Computed values

Compound  Symmetry  Functional  Magnetic moment [μB/atom]
Co3Ni3Ir  P6_3/m, #176  DFT-r2SCAN  1.3